Calculated properties

Task: estimate the B2GP-PLYP-D3(BJ)//ωB97X-D3(BJ) result for the gas-phase DEA reaction TeHF + e⁻ → TeF + H⁻ (remark: not checked against measurements).
Answer: minimum energy thermochemically required for the reaction at 0 K 2.02 eV

Task: estimate the CCSD(T)//ωB97X-D3(BJ) result for the gas-phase dissociative ionization e⁻ + SiF3Cl → SiF3 + Cl⁺ + 2 e⁻ (remark: not checked against measurements).
Answer: minimum energy thermochemically required for the reaction at 0 K 17.95 eV

Task: estimate the r²SCAN-D4//ωB97X-D3(BJ) result for the gas-phase dissociative ionization e⁻ + Co(EtCp)H → CoH⁺ + EtCp + 2 e⁻ (remark: not checked against measurements).
Answer: minimum energy thermochemically required for the reaction at 0 K 11.38 eV

Task: estimate the CCSD(T)//ωB97X-D3(BJ) result for the EI fragmentation ZnCl₂(C₂H₄) + e⁻ → [C₂H₄]⁺ + ZnCl₂ + 2e⁻ (gas phase) (remark: not checked against measurements).
Answer: minimum energy thermochemically required for the reaction at 0 K 10.83 eV

Q: What does B2GP-PLYP-D3(BJ)//ωB97X-D3(BJ) give for the gas-phase dissociative ionization e⁻ + HfCl3(OiPr) → HfCl2(OiPr)⁺ + Cl + 2 e⁻ (remark: not checked against measurements)?
A: The minimum energy thermochemically required for the reaction at 0 K is 12.26 eV.

Task: estimate the CCSD(T)//ωB97X-D3(BJ) result for the gas-phase ion-pair formation e⁻ + InH3(NMe3) → InH2(NMe3)⁺ + H⁻ + e⁻ (remark: not checked against measurements).
Answer: minimum energy thermochemically required for the reaction at 0 K 7.89 eV

Q: What does ωB97M-V//ωB97X-D3(BJ) give for the gas-phase dissociative ionization e⁻ + BMe2(OH2) → BMe(OH2)⁺ + CH3 + 2 e⁻ (remark: not checked against measurements)?
A: The minimum energy thermochemically required for the reaction at 0 K is 9.64 eV.

Task: estimate the r²SCAN-D4//ωB97X-D3(BJ) result for e + PO(OH) → O + P(OH)+ + 2e (dissociative ionization, gas phase) (remark: not checked against measurements).
Answer: minimum energy thermochemically required for the reaction at 0 K 15.56 eV

Q: What does r²SCAN-D4//ωB97X-D3(BJ) give for the gas-phase dissociative electron attachment e⁻ + GaH2(NH2) → GaH2⁻ + NH2 (remark: not checked against measurements)?
A: The minimum energy thermochemically required for the reaction at 0 K is 2.69 eV.

Q: What does CCSD(T)//ωB97X-D3(BJ) give for the gas-phase dissociative ionization e⁻ + Zr(NH2)4 → Zr(NH2)3 + NH2⁺ + 2 e⁻ (remark: not checked against measurements)?
A: The minimum energy thermochemically required for the reaction at 0 K is 15.38 eV.

Task: estimate the B2GP-PLYP-D3(BJ)//ωB97X-D3(BJ) result for gas-phase negative ion formation via e⁻ + YBr₂ → YBr⁻ + Br (remark: not checked against measurements).
Answer: minimum energy thermochemically required for the reaction at 0 K 3.80 eV

Task: estimate the CCSD(T)//ωB97X-D3(BJ) result for the dipolar dissociation (DD) channel e⁻ + SiCl₂Br → Br⁻ + [SiCl₂]⁺ + e⁻ (gas phase) (remark: not checked against measurements).
Answer: minimum energy thermochemically required for the reaction at 0 K 8.43 eV

Q: What does ωB97M-V//ωB97X-D3(BJ) give for the gas-phase dissociative ionization e⁻ + Ti(SiMe3)Cl3 → TiCl3⁺ + SiMe3 + 2 e⁻ (remark: not checked against measurements)?
A: The minimum energy thermochemically required for the reaction at 0 K is 11.07 eV.

Q: What does CCSD(T)//ωB97X-D3(BJ) give for the gas-phase dissociative electron attachment e⁻ + WO(OH)2 → WO(OH)⁻ + OH (remark: not checked against measurements; a ground state's spin is unsure)?
A: The minimum energy thermochemically required for the reaction at 0 K is 3.83 eV.

Q: What does B2GP-PLYP-D3(BJ)//ωB97X-D3(BJ) give for e + WHF₅ → F + WHF₄+ + 2e (dissociative ionization, gas phase) (remark: not checked against measurements)?
A: The minimum energy thermochemically required for the reaction at 0 K is 13.22 eV.

Task: estimate the PBE0-D3(BJ)//ωB97X-D3(BJ) result for the gas-phase ion-pair formation e⁻ + SnMe3(NMe2) → SnMe3⁺ + NMe2⁻ + e⁻ (remark: not checked against measurements).
Answer: minimum energy thermochemically required for the reaction at 0 K 8.46 eV

Task: estimate the ωB97M-V//ωB97X-D3(BJ) result for the gas-phase dissociative electron attachment e⁻ + RuMeCl → RuCl + CH3⁻ (remark: not checked against measurements; a ground state's spin is unsure).
Answer: minimum energy thermochemically required for the reaction at 0 K 2.00 eV

Q: What does B2GP-PLYP-D3(BJ)//ωB97X-D3(BJ) give for the gas-phase dissociative electron attachment e⁻ + Zr(OtBu)4 → Zr(OtBu)3 + OtBu⁻ (remark: not checked against measurements)?
A: The minimum energy thermochemically required for the reaction at 0 K is 3.33 eV.

Task: estimate the r²SCAN-D4//ωB97X-D3(BJ) result for the gas-phase dissociative electron attachment e⁻ + Al(SiMe3)Cl → AlCl⁻ + SiMe3 (remark: not checked against measurements).
Answer: minimum energy thermochemically required for the reaction at 0 K 0.91 eV

Q: What does CCSD(T)//ωB97X-D3(BJ) give for e + SbI₃ → I + SbI₂+ + 2e (dissociative ionization, gas phase) (remark: not checked against measurements)?
A: The minimum energy thermochemically required for the reaction at 0 K is 9.72 eV.

Q: What does r²SCAN-D4//ωB97X-D3(BJ) give for the gas-phase dissociative electron attachment e⁻ + Si(iPr)Cl3 → Si(iPr)Cl2 + Cl⁻ (remark: not checked against measurements)?
A: The minimum energy thermochemically required for the reaction at 0 K is 1.11 eV.

Q: What does ωB97M-V//ωB97X-D3(BJ) give for dissociative ionization of gaseous CH₂FCF₂ into CH₂FCF + F⁺ + 2 e⁻ by electron impact (parent molecule: 1,1,2-trifluoroethyl radical) (remark: not checked against measurements)?
A: The minimum energy thermochemically required for the reaction at 0 K is 21.96 eV.

Q: What does ωB97M-V//ωB97X-D3(BJ) give for the gas-phase dissociative ionization e⁻ + CH2FCF3 → CF3CHF + H⁺ + 2 e⁻ (parent molecule: 1,1,1,2-tetrafluoroethane)?
A: The minimum energy thermochemically required for the reaction at 0 K is 17.75 eV.

Q: What does B2GP-PLYP-D3(BJ)//ωB97X-D3(BJ) give for the gas-phase DEA reaction TaOF + e⁻ → TaO + F⁻ (remark: not checked against measurements)?
A: The minimum energy thermochemically required for the reaction at 0 K is 2.48 eV.

Q: What does PBE0-D3(BJ)//ωB97X-D3(BJ) give for the EI fragmentation SnF(NH₂) + e⁻ → [NH₂]⁺ + SnF + 2e⁻ (gas phase) (remark: not checked against measurements)?
A: The minimum energy thermochemically required for the reaction at 0 K is 14.35 eV.

Q: What does PBE0-D3(BJ)//ωB97X-D3(BJ) give for gas-phase negative ion formation via e⁻ + TaHF₃ → TaF₃⁻ + H (remark: not checked against measurements)?
A: The minimum energy thermochemically required for the reaction at 0 K is 1.88 eV.

Task: estimate the B2GP-PLYP-D3(BJ)//ωB97X-D3(BJ) result for e + SiF₃(OH) → F + SiF₂(OH)+ + 2e (dissociative ionization, gas phase) (remark: not checked against measurements).
Answer: minimum energy thermochemically required for the reaction at 0 K 15.17 eV

Task: estimate the ωB97M-V//ωB97X-D3(BJ) result for the gas-phase dissociative electron attachment e⁻ + Al(vinyl)Cl2 → Al(vinyl)Cl⁻ + Cl (remark: not checked against measurements).
Answer: minimum energy thermochemically required for the reaction at 0 K 3.45 eV

Q: What does r²SCAN-D4//ωB97X-D3(BJ) give for the EI fragmentation Ti(SiCl₃)Cl₃ + e⁻ → [SiCl₃]⁺ + TiCl₃ + 2e⁻ (gas phase) (remark: not checked against measurements)?
A: The minimum energy thermochemically required for the reaction at 0 K is 9.77 eV.

Q: What does PBE0-D3(BJ)//ωB97X-D3(BJ) give for the gas-phase DEA reaction NbI₅ + e⁻ → NbI₄ + I⁻ (remark: not checked against measurements)?
A: The minimum energy thermochemically required for the reaction at 0 K is -1.54 eV.

Q: What does CCSD(T)//ωB97X-D3(BJ) give for the gas-phase dissociative ionization e⁻ + Mo(NH2)2 → Mo(NH2)⁺ + NH2 + 2 e⁻ (remark: not checked against measurements)?
A: The minimum energy thermochemically required for the reaction at 0 K is 10.40 eV.

Q: What does ωB97M-V//ωB97X-D3(BJ) give for the gas-phase dissociative ionization e⁻ + AlMe(SiMe3) → Al(SiMe3) + CH3⁺ + 2 e⁻ (remark: not checked against measurements)?
A: The minimum energy thermochemically required for the reaction at 0 K is 11.87 eV.